TiCoB3 (space group Cmcm); r2SCAN; formation energy -0.8 eV per atom